Simulation summary

compound	space group	theory	harmonic mean of the directional hole effective masses [mₑ]
Ag3As2Cs3	R-3m	MVS	1.178